Computed values

According to PBEsol on HSE06 geometries, a regular Si-Si bond with added F (charge +1; 0.2 Å into the amorphous SiO2 from the interface; nearest its centre are F at 0.1 Å, Si at 1.7 Å and Si at 1.7 Å) in a stack of SiO₂ on (001)-oriented Si (remark: atoms' shifts narrowly missed their lab check; one small model of the interface) has an initial-state Si 2p core-electron binding energy shift (ΔCEBE) induced by the defect on one atom lying 1.7 Å from its centre, the lower in value of 2 classes at that radius of 1.63 eV, a defect-induced Si 2p BE shift without final-state effects (one atom 1.7 Å from the defect center, higher signed value of the 2 site types there) of 1.82 eV, a defect-induced O 1s core-level binding-energy shift without final-state effects, for an individual atom 2.4 Å from the defect centre of 1.00 eV, a defect-induced O 1s core-level binding-energy shift without final-state effects, for an individual atom 2.5 Å from the defect centre of 1.01 eV, an initial-state O 1s core-electron binding energy shift (ΔCEBE) induced by the defect on one atom lying 2.6 Å from its centre, the lower in value of 2 classes at that radius of 0.70 eV and a defect-induced O 1s BE shift without final-state effects (one atom 2.6 Å from the defect center, higher signed value of the 2 site types there) of 0.93 eV.